DFT-r2SCAN run on Ba2Sr2Au2O (barium strontium gold oxide) [I4/mmm] finished: density = 6.407 g/cm³, mean distance to the nearest neighbour = 2.832 Å, lattice constant a = 5.206 Å, lattice constant c = 16.44 Å, mean distance from Ba to its 2 nearest neighbours = 2.603 Å, mean distance from Sr to its 2 nearest neighbours = 3.004 Å
PET-OMat-S (machine-learned potential) run on RbMnO4 (rubidium manganese oxide) [Pnma], (001) surface plane, 11.4 Å slab finished: surface energy = 0.08 J/m2
DFT-r2SCAN run on Ru6Al5P [Immm], neutral Al-on-Ru antisite (next to 6 Al, 2 P and 6 Ru), 24-atom cell, from the pure elements finished: formation energy = -0.08 eV
DFT-HSE06 run on CsRbBi2S4 [C2], (100) surface, 15.7 Å film finished: ionization energy = 4.94 eV
DFT-r2SCAN run on Zr2Ti2VC5 (zirconium titanium vanadium carbide) [R-3m], neutral Ti vacancy (Vac_Ti), calculated in a cell of 40 atoms finished: mean outward shift of the defect site's first shell of neighbours = 0.075 Å, largest shift of a host atom = 0.093 Å
DFT-PBEsol run on zeta-Ti4N3(11-20), 5.9 Å slab finished: density of states within about 0.2 eV of the Fermi level = 0.694 states/eV per atom
BLYP run on RbScTl2Cl6 (rubidium scandium thallium chloride) [R3], Ni-for-Tl substitution (Ni_Tl) (site 1 of 2), site fraction 1/6 finished: net spin moment of the cell = 1 μB, largest spin moment on one atom = 0.939 μB
DFT-r2SCAN run on Ca3Cu2O5 (calcium copper oxide) [Immm] finished: lattice constant a = 3.215 Å, lattice constant b = 3.800 Å, lattice constant c = 19.79 Å